Calculations on BaTiGeO5 (space group C2/c) with DFT (r2SCAN) yield an average Ba Bader charge of 1.62 e, an average Ti Bader charge of 2.38 e, an average Ge Bader charge of 2.44 e and an average O Bader charge of -1.29 e.
Calculations on BiSF (space group P3m1) with r²SCAN+rVV10 yield an average Bi Bader charge of 1.68 e, an average S Bader charge of -0.88 e and an average F Bader charge of -0.81 e.
With DFT (r2SCAN), we obtain for La<sub>4</sub>O<sub>4</sub>Se<sub>2</sub>S (space group Amm2, No. 38) an average La Bader charge of 2.06 e, an average O Bader charge of -1.36 e, an average Se Bader charge of -0.76 e and an average S Bader charge of -1.28 e.
Calculations on Cu<sub>3</sub>ZnNi<sub>4</sub>O<sub>12</sub> (space group Im-3, No. 204) with r²SCAN+U yield an average Cu Bader charge of 1.31 e, an average Zn Bader charge of 1.42 e, an average Ni Bader charge of 1.52 e and an average O Bader charge of -0.95 e.
With DFT (r2SCAN), we obtain for AuSb (space group Cm) an average Au Bader charge of -0.44 e and an average Sb Bader charge of 0.44 e.
With r²SCAN+U, we obtain for NiHfAsO<sub>6</sub> (space group P4<sub>2</sub>nm, No. 102) an average Ni Bader charge of 1.50 e, an average Hf Bader charge of 2.74 e, an average As Bader charge of 2.91 e and an average O Bader charge of -1.19 e.
Calculations on Tl<sub>3</sub>CaMn<sub>2</sub>Cl<sub>9</sub> (space group P-3m1, No. 164) with r²SCAN+U+rVV10 yield an average Tl Bader charge of 0.81 e, an average Ca Bader charge of 1.57 e, an average Mn Bader charge of 1.47 e and an average Cl Bader charge of -0.77 e.
With DFT (r2SCAN), we obtain for Y2Pt3CuSi4 (space group P-4m2) an average Y Bader charge of 1.80 e, an average Pt Bader charge of -2.18 e, an average Cu Bader charge of -0.19 e and an average Si Bader charge of 0.78 e.
With DFT (r2SCAN), we obtain for LYBO (Li<sub>6</sub>Y(BO<sub>3</sub>)<sub>3</sub>) (space group P2<sub>1</sub>/c, No. 14) an average Li Bader charge of 0.90 e, an average Y Bader charge of 2.29 e, an average B Bader charge of 2.40 e and an average O Bader charge of -1.65 e.
Calculations on Ca<sub>2</sub>CuAu<sub>3</sub>Sn<sub>4</sub> (space group P-4m2, No. 115) with DFT (r2SCAN) yield an average Ca Bader charge of 1.46 e, an average Cu Bader charge of -0.21 e, an average Au Bader charge of -1.14 e and an average Sn Bader charge of 0.18 e.
With DFT (r2SCAN), we obtain for RbKCdPb (space group Ama2, No. 40) an average Rb Bader charge of 0.69 e, an average K Bader charge of 0.73 e, an average Cd Bader charge of -0.28 e and an average Pb Bader charge of -1.14 e.
With DFT (r2SCAN), we obtain for V<sub>4</sub>Pt<sub>2</sub>CN (space group P-3m1, No. 164) an average V Bader charge of 1.38 e, an average Pt Bader charge of -1.00 e, an average C Bader charge of -1.78 e and an average N Bader charge of -1.75 e.
Calculations on K<sub>2</sub>CuBr<sub>5</sub> (space group I4mm, No. 107) with r²SCAN+rVV10 yield an average K Bader charge of 0.86 e, an average Cu Bader charge of 0.77 e and an average Br Bader charge of -0.50 e.
With DFT (r2SCAN), we obtain for La<sub>5</sub>C<sub>2</sub>Cl<sub>9</sub> (space group P-1, No. 2) an average La Bader charge of 1.92 e, an average C Bader charge of -1.34 e and an average Cl Bader charge of -0.77 e.
Calculations on BaCa<sub>2</sub>Al<sub>9</sub> (space group R-3m, No. 166) with DFT (r2SCAN) yield an average Ba Bader charge of 1.02 e, an average Ca Bader charge of 1.28 e and an average Al Bader charge of -0.40 e.
Calculations on Sc<sub>2</sub>OsGa (space group P4/mmm, No. 123) with DFT (r2SCAN) yield an average Sc Bader charge of 1.51 e, an average Os Bader charge of -1.92 e and an average Ga Bader charge of -1.10 e.